r²SCAN predicts that a Zn atom (neighbours O at 1.95, 1.98, 2.06, 2.10 and 2.44 Å; nearest metal Zn at 2.98 Å; 3.72 Å from the defect) at interstitial H (charge +1; as a hydroxyl; nearest metals Ga at 2.4 Å, Ga at 2.5 Å, Ga at 2.6 Å, Zn at 2.9 Å and Zn at 3.1 Å) in amorphous Ga-Zn oxide (Ga:Zn = 1:1) (remark: not checked against measurements; a learned potential made the glass; includes a lasting rearrangement of the glass; without the cell's charged background, about 0.2 eV higher per unit of positive charge; with the core hole its sign may differ) has an initial-state chemical shift of the Zn 1s binding energy from its mean in the defect-free film of -0.06 eV and a ΔE_B(Zn 1s, initial state) with respect to the same site in the defect-free cell of 0.17 eV.
r²SCAN predicts that a Zn atom (bonded to 4 O; 2.29 Å from the defect) at interstitial H (charge -1; as H on metal; nearest metals In at 1.9 Å, In at 1.9 Å, Zn at 2.3 Å, In at 2.7 Å and Ga at 3.3 Å) in amorphous In-Ga-Zn oxide (In:Ga:Zn = 3:2:1) (remark: not checked against measurements; a learned potential made the glass; usually not the lowest form at this charge; without the cell's charged background, about 0.2 eV higher per unit of positive charge; with the core hole its sign may differ) has an initial-state chemical shift of the Zn 1s binding energy from its mean in the defect-free film of 0.40 eV and a ΔE_B(Zn 1s, initial state) with respect to the same site in the defect-free cell of 0.09 eV.
r²SCAN gives a Zn atom (bonded to 5 O; 3.01 Å from the defect) at interstitial H (charge -1; as a hydroxyl; nearest metals Ga at 2.4 Å, Ga at 2.5 Å, Ga at 2.6 Å, Ga at 2.8 Å and Zn at 3.0 Å) in non-crystalline Ga-Zn oxide of metal composition Ga:Zn = 2:1 (remark: not checked against measurements; a learned potential made the glass; metals trap two of the electrons; includes a lasting rearrangement of the glass; without the cell's charged background, about 0.2 eV higher per unit of positive charge; with the core hole its sign may differ) an initial-state chemical shift of the Zn 1s binding energy from its mean in the defect-free film of -0.55 eV and a ΔE_B(Zn 1s, initial state) with respect to the same site in the defect-free cell of 0.12 eV.
r²SCAN predicts that a Zn atom (bonded to 4 O; 2.36 Å from the defect) at interstitial H (charge +1; as a hydroxyl; nearest metals Zn at 2.2 Å, Zn at 2.4 Å, Zn at 2.5 Å, Zn at 2.6 Å and Zn at 3.0 Å) in amorphous In-Zn oxide (In:Zn = 1:5) (remark: not checked against measurements; a learned potential made the glass; includes a lasting rearrangement of the glass; without the cell's charged background, about 0.2 eV higher per unit of positive charge; with the core hole its sign may differ) has an initial-state chemical shift of the Zn 1s binding energy from its mean in the defect-free film of -0.05 eV and a ΔE_B(Zn 1s, initial state) with respect to the same site in the defect-free cell of -0.23 eV.
r²SCAN predicts that a Zn atom (bonded to 4 O; 3.34 Å from the defect) at an O vacancy holding one H (charge -1; as H on metal; the missing O was bonded to 2 In and 2 Zn; nearest metals Zn at 1.8 Å, In at 1.8 Å, Zn at 2.3 Å, In at 2.3 Å and Zn at 3.3 Å) in non-crystalline In-Zn oxide of metal composition In:Zn = 2:1 (remark: not checked against measurements; a learned potential made the glass; the structure isn't a minimum in HSE06; it may ionize in a larger cell; metals trap two of the electrons, and in HSE06 such forms are almost never as stable as charge +1; without the cell's charged background, about 0.2 eV higher per unit of positive charge; with the core hole its sign may differ) has an initial-state chemical shift of the Zn 1s binding energy from its mean in the defect-free film of 0.27 eV and a ΔE_B(Zn 1s, initial state) with respect to the same site in the defect-free cell of 0.07 eV.
r²SCAN gives a Zn atom (bonded to 5 O; 3.66 Å from the defect) at an O vacancy with one H 2.8 Å away (charge -1; as H on metal; the missing O was bonded to 2 Ga and 2 Zn; the metals nearest to the vacant site are Ga at 1.5 Å, Ga at 1.6 Å, Zn at 2.5 Å, Zn at 2.8 Å and Ga at 3.6 Å) in low-density amorphous InGaZnO4 (5.24 g/cm³) (remark: not checked against measurements; a learned potential made the glass; metals trap two of the electrons, and in HSE06 such forms are almost never as stable as charge +1; without the cell's charged background, about 0.2 eV higher per unit of positive charge; with the core hole its sign may differ) an initial-state chemical shift of the Zn 1s binding energy from its mean in the defect-free film of -0.50 eV and a ΔE_B(Zn 1s, initial state) with respect to the same site in the defect-free cell of -0.17 eV.
r²SCAN predicts that a Zn atom (bonded to 4 O; 2.99 Å from the defect) at interstitial H (charge -1; as a hydroxyl; nearest metals Zn at 2.6 Å, In at 2.8 Å, Ga at 2.8 Å, In at 2.8 Å and Zn at 2.9 Å) in amorphous In-Ga-Zn oxide (In:Ga:Zn = 3:1:2) (remark: not checked against measurements; a learned potential made the glass; it may ionize in a larger cell; metals trap two of the electrons, and in HSE06 such forms are almost never as stable as charge +1; without the cell's charged background, about 0.2 eV higher per unit of positive charge; with the core hole its sign may differ) has an initial-state chemical shift of the Zn 1s binding energy from its mean in the defect-free film of 0.15 eV and a ΔE_B(Zn 1s, initial state) with respect to the same site in the defect-free cell of 0.02 eV.
r²SCAN gives a Zn atom (bonded to 4 O; 1.80 Å from the defect) at an O vacancy (charge +2; the missing O was bonded to 1 Ga and 3 Zn; nearest metals Zn at 1.8 Å, Zn at 2.1 Å, Zn at 2.3 Å, Ga at 2.5 Å and Zn at 3.2 Å) in amorphous Ga-Zn oxide (Ga:Zn = 1:5) (remark: not checked against measurements; a learned potential made the glass; without the cell's charged background, about 0.2 eV higher per unit of positive charge; with the core hole its sign may differ) an initial-state chemical shift of the Zn 1s binding energy from its mean in the defect-free film of 0.16 eV and a ΔE_B(Zn 1s, initial state) with respect to the same site in the defect-free cell of 0.12 eV.
r²SCAN gives a Zn atom (with a share of the trapped electrons; neighbours O at 1.97, 2.05 and 2.12 Å; nearest metal In at 2.60 Å; 2.46 Å from the defect) at interstitial H (charge -1; as a hydroxyl; nearest metals Zn at 2.5 Å, Zn at 2.5 Å, Zn at 2.7 Å, Ga at 2.8 Å and In at 3.1 Å) in amorphous In-Ga-Zn oxide (In:Ga:Zn = 1:1:2) (remark: not checked against measurements; a learned potential made the glass; it may ionize in a larger cell; metals trap two of the electrons, and in HSE06 such forms are almost never as stable as charge +1; includes a lasting rearrangement of the glass; without the cell's charged background, about 0.2 eV higher per unit of positive charge; with the core hole its sign may differ) an initial-state chemical shift of the Zn 1s binding energy from its mean in the defect-free film of 0.47 eV and a ΔE_B(Zn 1s, initial state) with respect to the same site in the defect-free cell of 0.54 eV.
r²SCAN gives a Zn atom (bonded to 5 O; to 4 O without the defect; 2.98 Å from the defect) at an O vacancy with one H 3.7 Å away (charge +1; as H on metal; the missing O was bonded to 3 In and 1 Zn; the metals nearest to the vacant site are Zn at 1.6 Å, In at 2.1 Å, In at 2.6 Å, Zn at 3.0 Å and In at 3.0 Å) in amorphous In-Ga-Zn-O (In:Ga:Zn = 5:1:3) (remark: not checked against measurements; a learned potential made the glass; without the cell's charged background, about 0.2 eV higher per unit of positive charge; with the core hole its sign may differ) an initial-state chemical shift of the Zn 1s binding energy from its mean in the defect-free film of -0.35 eV and a ΔE_B(Zn 1s, initial state) with respect to the same site in the defect-free cell of -0.48 eV.
r²SCAN predicts that a Zn atom (bonded to 4 O; 3.66 Å from the defect) at an O vacancy holding one H (charge -1; as H on metal; the missing O was bonded to 3 In and 1 Zn; nearest metals In at 2.1 Å, In at 2.1 Å, Zn at 2.2 Å, In at 2.6 Å and Zn at 3.7 Å) in amorphous In-Ga-Zn-O (In:Ga:Zn = 10:1:1) (remark: not checked against measurements; a learned potential made the glass; it may ionize in a larger cell; metals trap two of the electrons, and in HSE06 such forms are almost never as stable as charge +1; without the cell's charged background, about 0.2 eV higher per unit of positive charge; with the core hole its sign may differ) has an initial-state chemical shift of the Zn 1s binding energy from its mean in the defect-free film of 0.23 eV and a ΔE_B(Zn 1s, initial state) with respect to the same site in the defect-free cell of -0.09 eV.
r²SCAN predicts that a Zn atom (bonded to 4 O; 3.77 Å from the defect) at interstitial H (charge +1; as a hydroxyl; nearest metals Zn at 2.3 Å, Ga at 2.5 Å, Ga at 2.6 Å, In at 2.6 Å and In at 2.9 Å) in amorphous In-Ga-Zn oxide (In:Ga:Zn = 2:1:3) (remark: not checked against measurements; a learned potential made the glass; without the cell's charged background, about 0.2 eV higher per unit of positive charge; with the core hole its sign may differ) has an initial-state chemical shift of the Zn 1s binding energy from its mean in the defect-free film of 0.13 eV and a ΔE_B(Zn 1s, initial state) with respect to the same site in the defect-free cell of 0.02 eV.
r²SCAN predicts that a Zn atom (bonded to 4 O; 3.77 Å from the defect) at interstitial H (charge -1; as a hydroxyl; nearest metals Zn at 2.3 Å, Zn at 2.5 Å, Zn at 2.7 Å, In at 2.7 Å and In at 2.7 Å) in amorphous In-Zn oxide (In:Zn = 1:3) (remark: not checked against measurements; a learned potential made the glass; it may ionize in a larger cell; metals trap two of the electrons, and in HSE06 such forms are almost never as stable as charge +1; without the cell's charged background, about 0.2 eV higher per unit of positive charge; with the core hole its sign may differ) has an initial-state chemical shift of the Zn 1s binding energy from its mean in the defect-free film of 0.01 eV and a ΔE_B(Zn 1s, initial state) with respect to the same site in the defect-free cell of -0.07 eV.
r²SCAN predicts that a Zn atom (bonded to 4 O; 3.73 Å from the defect) at an O vacancy with one H 4.2 Å away (charge -1; as H on metal; the missing O was bonded to 4 Zn; the metals nearest to the vacant site are Zn at 1.5 Å, Zn at 1.7 Å, In at 2.1 Å, Zn at 2.7 Å and Zn at 3.3 Å) in amorphous In-Ga-Zn oxide (In:Ga:Zn = 1:1:4) (remark: not checked against measurements; a learned potential made the glass; it may ionize in a larger cell; metals trap two of the electrons, and in HSE06 such forms are almost never as stable as charge +1; without the cell's charged background, about 0.2 eV higher per unit of positive charge; with the core hole its sign may differ) has an initial-state chemical shift of the Zn 1s binding energy from its mean in the defect-free film of -0.08 eV and a ΔE_B(Zn 1s, initial state) with respect to the same site in the defect-free cell of 0.12 eV.
r²SCAN gives a Zn atom (bonded to 4 O; 2.96 Å from the defect) at interstitial H (charge -1; as H on metal; nearest metals Zn at 1.7 Å, Zn at 1.8 Å, Zn at 2.7 Å, Zn at 3.0 Å and Zn at 3.3 Å) in non-crystalline Ga-Zn oxide of metal composition Ga:Zn = 1:2 (remark: not checked against measurements; a learned potential made the glass; usually not the lowest form at this charge; includes a lasting rearrangement of the glass; without the cell's charged background, about 0.2 eV higher per unit of positive charge; with the core hole its sign may differ) an initial-state chemical shift of the Zn 1s binding energy from its mean in the defect-free film of -0.29 eV and a ΔE_B(Zn 1s, initial state) with respect to the same site in the defect-free cell of 0.25 eV.
r²SCAN predicts that a Zn atom (bonded to 4 O; 3.29 Å from the defect) at an O vacancy holding one H (charge +1; as H on metal; the missing O was bonded to 3 In and 1 Zn; nearest metals Zn at 2.0 Å, In at 2.3 Å, In at 2.4 Å, In at 2.8 Å and In at 2.8 Å) in amorphous In-Ga-Zn-O (In:Ga:Zn = 5:1:6) (remark: not checked against measurements; a learned potential made the glass; without the cell's charged background, about 0.2 eV higher per unit of positive charge; with the core hole its sign may differ) has an initial-state chemical shift of the Zn 1s binding energy from its mean in the defect-free film of 0.02 eV and a ΔE_B(Zn 1s, initial state) with respect to the same site in the defect-free cell of -0.05 eV.
r²SCAN predicts that a Zn atom (bonded to 4 O; 3.72 Å from the defect) at an O vacancy holding one H (charge +1; as H on metal; the missing O was bonded to 3 In; nearest metals In at 1.9 Å, In at 2.0 Å, In at 2.1 Å, In at 3.6 Å and In at 3.7 Å) in amorphous In-Zn oxide (In:Zn = 5:1) (remark: not checked against measurements; a learned potential made the glass; without the cell's charged background, about 0.2 eV higher per unit of positive charge; with the core hole its sign may differ) has an initial-state chemical shift of the Zn 1s binding energy from its mean in the defect-free film of 0.08 eV and a ΔE_B(Zn 1s, initial state) with respect to the same site in the defect-free cell of 0.24 eV.
r²SCAN gives a Zn atom (bonded to 4 O; to 5 O without the defect; 2.20 Å from the defect) at interstitial H (charge -1; as a hydroxyl; nearest metals Zn at 2.2 Å, Zn at 2.2 Å, Zn at 2.6 Å, In at 2.7 Å and In at 2.9 Å) in non-crystalline In-Zn oxide of metal composition In:Zn = 1:2 (remark: not checked against measurements; a learned potential made the glass; it may ionize in a larger cell; metals trap two of the electrons, and in HSE06 such forms are almost never as stable as charge +1; without the cell's charged background, about 0.2 eV higher per unit of positive charge; with the core hole its sign may differ) an initial-state chemical shift of the Zn 1s binding energy from its mean in the defect-free film of 0.26 eV and a ΔE_B(Zn 1s, initial state) with respect to the same site in the defect-free cell of 0.43 eV.
r²SCAN gives a Zn atom (bonded to 4 O; 3.55 Å from the defect) at interstitial H (charge -1; as a hydroxyl; nearest metals Ga at 2.4 Å, Zn at 2.5 Å, In at 2.6 Å, Zn at 2.8 Å and Zn at 2.8 Å) in amorphous In-Ga-Zn-O (In:Ga:Zn = 1:3:2) (remark: not checked against measurements; a learned potential made the glass; metals trap two of the electrons, and in HSE06 such forms are almost never as stable as charge +1; without the cell's charged background, about 0.2 eV higher per unit of positive charge; with the core hole its sign may differ) an initial-state chemical shift of the Zn 1s binding energy from its mean in the defect-free film of -0.02 eV and a ΔE_B(Zn 1s, initial state) with respect to the same site in the defect-free cell of -0.02 eV.
r²SCAN predicts that a Zn atom (bonded to 4 O; 3.79 Å from the defect) at an O vacancy holding two H (charge +2; as one H on metal and a hydroxyl; the missing O was bonded to 1 In and 2 Ga; nearest metals Ga at 1.9 Å, In at 2.1 Å, Ga at 2.5 Å, In at 3.1 Å and Ga at 3.5 Å) in amorphous In-Ga-Zn oxide (In:Ga:Zn = 2:3:1) (remark: not checked against measurements; a learned potential made the glass; without the cell's charged background, about 0.2 eV higher per unit of positive charge; with the core hole its sign may differ) has an initial-state chemical shift of the Zn 1s binding energy from its mean in the defect-free film of -0.10 eV and a ΔE_B(Zn 1s, initial state) with respect to the same site in the defect-free cell of 0.07 eV.
r²SCAN predicts that a Zn atom (with a share of the trapped electrons; neighbours O at 2.10, 2.13, 2.15 and 2.27 Å; nearest metal Ga at 2.61 Å; 1.92 Å from the defect) at an O vacancy (charge 0; the missing O was bonded to 2 Ga and 1 Zn; nearest metals Ga at 1.3 Å, Zn at 1.9 Å, Ga at 2.7 Å, Zn at 2.8 Å and In at 3.4 Å) in amorphous In-Ga-Zn-O (In:Ga:Zn = 2:1:2) (remark: not checked against measurements; a learned potential made the glass; includes a lasting rearrangement of the glass; with the core hole its sign may differ) has an initial-state chemical shift of the Zn 1s binding energy from its mean in the defect-free film of 0.31 eV and a ΔE_B(Zn 1s, initial state) with respect to the same site in the defect-free cell of 0.51 eV.